RbKSb2S4 (space group C2), +1.6% biaxial strain in the (001) plane by r2SCAN+SOC → strain energy 1.499 meV per atom, mean biaxial stress (tension positive) 0.456 GPa